DFT results

bixbyite In2O3 (Ia-3), point defect Au_In, on the In site with 6 O neighbours at a mean 2.19 Å, net spin 1 μB at charge +1 and 0 μB at charge 0, in a metastable form at charge +1
functional: DD-r2SCAN
remark: one charge is never the lowest (negative U); such values missed their lab check
vertical emission energy if radiative (electron capture at charge +1): 0.92 eV
vertical photoionization energy (electron release from charge 0): 2.93 eV

alpha-Al2O3 (R-3c), Si on Al's site next to interstitial H, net spin 1 μB at charge +1 and 0 μB at charge 0, in a metastable form at charge +1
functional: HSE
remark: one charge is never the lowest (negative U); such energies were too low in their lab check
vertical emission energy if radiative (electron capture at charge +1): 1.24 eV
vertical photoionization energy (electron release from charge 0): 6.25 eV
vertical emission energy if radiative (hole capture at charge 0): 1.86 eV
vertical photoionization energy (hole release from charge +1): 6.88 eV

InGaZnO4 (P2/m), Al_Zn-V_In associate, with its cations ordered, on the In site with 6 O neighbours at a mean 2.19 Å, net spin 1 μB at charge -1 and 0 μB at charge -2
functional: HSE
remark: such energies were too low in their lab check
vertical emission energy if radiative (electron capture at charge -1): 0.51 eV
vertical photoionization energy (hole release from charge -1): 2.51 eV

HfZrO4 (Pc), V_O-H_i associate, on the O site with 1 Hf + 2 Zr neighbours at a mean 2.11 Å, net spin 0 μB at charge -1 and 1 μB at charge -2, in a metastable form at charge -1
functional: HISS
remark: the host also self-traps holes; such values missed their lab check
vertical emission energy if radiative (hole capture at charge -2): 4.73 eV

4H-SiC (P63mc), S on C's site next to a vacancy of C, on the hexagonal site of C and the quasi-cubic site of C, net spin 1 μB at charge +3 and 0 μB at charge +2
functional: HISS
remark: the pair isn't bound at some charges; such values missed their lab check
vertical emission energy if radiative (electron capture at charge +3): 2.14 eV
vertical photoionization energy (electron release from charge +2): 3.45 eV
vertical emission energy if radiative (hole capture at charge +2): 0.23 eV
vertical photoionization energy (hole release from charge +3): 1.54 eV

beta-Si3N4, C_Si-V_N associate, on the N site with 3 Si neighbours at a mean 1.73 Å, net spin 1 μB at charge +2 and 0 μB at charge +1
functional: HISS
remark: one charge is never the lowest (negative U); such values missed their lab check
vertical emission energy if radiative (electron capture at charge +2): 3.83 eV
vertical photoionization energy (hole release from charge +2): 2.80 eV

Si, Sb_Si-C_i associate, net spin 0 μB at charge +1 and 1 μB at charge 0
functional: DD-r2SCAN
remark: such values missed their lab check
vertical emission energy if radiative (electron capture at charge +1): 0.45 eV
vertical photoionization energy (electron release from charge 0): 0.74 eV
vertical emission energy if radiative (hole capture at charge 0): 0.41 eV
vertical photoionization energy (hole release from charge +1): 0.70 eV

GaN, Fe_Ga-Ge_Ga associate, net spin 5 μB at charge +1 and 4 μB at charge 0
functional: HISS
remark: such values missed their lab check
vertical emission energy if radiative (electron capture at charge +1): 1.22 eV
vertical photoionization energy (electron release from charge 0): 2.45 eV
vertical emission energy if radiative (hole capture at charge 0): 1.61 eV
vertical photoionization energy (hole release from charge +1): 2.84 eV

GaAs, Ga_As-V_As associate, net spin 1 μB at charge 0 and 0 μB at charge -1, in a metastable form at charge -1
functional: HISS
remark: such values missed their lab check
vertical emission energy if radiative (electron capture at charge 0): 0.75 eV
vertical photoionization energy (electron release from charge -1): 1.28 eV
vertical emission energy if radiative (hole capture at charge -1): 0.43 eV
vertical photoionization energy (hole release from charge 0): 0.97 eV

ZnTe, point defect V_Te, net spin 1 μB at charge +1 and 0 μB at charge 0
functional: HSE
remark: one charge is never the lowest (negative U); such energies were too low in their lab check
vertical emission energy if radiative (electron capture at charge +1): 0.38 eV
vertical photoionization energy (hole release from charge +1): 1.87 eV

monoclinic HfO2 (P21/c), W_Hf-H_i associate, net spin 2 μB at charge -1 and 1 μB at charge -2, in a metastable form at charge -2
functional: DD-r2SCAN
remark: the host also self-traps holes; such values missed their lab check
vertical emission energy if radiative (hole capture at charge -2): 4.84 eV

rutile TiO2 (P42/mnm), point defect Ru_Ti, net spin 1 μB at charge +3 and 2 μB at charge +2
functional: r²SCAN
remark: depends on the cell's size; such energies were too low in their lab check
vertical emission energy if radiative (electron capture at charge +3): 1.56 eV